Calculated properties

With PBE+D3(BJ), we obtain for a 2D sheet of Bi2Se2Te (two layers, turned 180°, Se over Se) a binding energy per unit area between the two layers of 0.208 J m-2.

With LDA, we obtain for Ga3AlN2P2 in Cm (remark: doubtful: it includes the strain energy of another functional's geometry) a formation enthalpy of -0.49 eV/atom.

Calculations on a sheet of BiAsSe2Te (two layers, parallel, Te over Se) with LDA yield a binding energy per unit area between the two layers of 0.125 J m-2.

Calculations on MoWS3Se in P3m1 (2 + 2 superlattice) with GFN1-xTB (tight binding) yield an average volume per atom of 17.7 Å^3/atom.